DFT results

[optB88-vdW] tantalum vanadium sulfide (TaVS5) in Pmm2, two-dimensional crystal, 2-layer stack: density of states within about 0.2 eV of the Fermi energy = 0.286 states/eV per atom
[DFT (PBEsol)] Rh in Fm-3m, (111) surface, 8.7 Å film: density of states within about 0.2 eV of the Fermi energy = 1.583 states/eV per atom
[PW91] intermetallic TaTi in Pm-3m, (110) face, 11.6-Å-thick slab: density of states within about 0.2 eV of the Fermi energy = 1.826 states/eV per atom
[DFT (PBE)] D022 TaAl3, (100) face, 7.7-Å-thick slab: density of states within about 0.2 eV of the Fermi energy = 0.524 states/eV per atom
[DFT (PBEsol)] hafnium titanium nitride (HfTi2N3) in P-3m1: density of states within about 0.2 eV of the Fermi energy = 0.346 states/eV per atom, VRH shear modulus G = 185.1 GPa, polycrystalline Young's modulus (Hill) = 456.5 GPa, single-crystal elastic constant C11 = 516.8 GPa, single-crystal elastic constant C12 = 141.8 GPa, single-crystal elastic constant C13 = 190.6 GPa
[DFT (PBE)] Al2CS in R3m, (11-20) face, 5.1-Å-thick slab: density of states within about 0.2 eV of the Fermi energy = 0.237 states/eV per atom
[DFT (PBEsol)] delta′-NbN in P63/mmc: density of states within about 0.2 eV of the Fermi energy = 0.208 states/eV per atom, average Fermi velocity = 4.537 10⁵ m/s
[DFT (PBEsol)] TaNbCS in Imm2, (010) face, 6.3-Å-thick slab: density of states within about 0.2 eV of the Fermi energy = 0.595 states/eV per atom
[DFT (PBE)] tantalum nitride (TaN), (10-10) slab, about 8 Å thick, with niobium in place of the outermost tantalum: density of states within about 0.2 eV of the Fermi energy = 0.426 states/eV per atom
[DFT (PBEsol)] hcp Hf, (10-10) face, 11.0-Å-thick slab: density of states within about 0.2 eV of the Fermi energy = 1.258 states/eV per atom
[DFT (PBEsol)] Fe2Co in Fmmm, (010) surface, 4.0 Å film: density of states within about 0.2 eV of the Fermi energy = 0.879 states/eV per atom, near-EF spin polarization = -53.51 %, maximum site-projected spin moment = 2.642 μ_B
[PBE+D2] magnesium iron oxide (MgFe2O3), (001) slab, ~13 Å thick: density of states within about 0.2 eV of the Fermi energy = 0.510 states/eV per atom, near-EF spin polarization = -88.83 %, maximum site-projected spin moment = 3.356 μ_B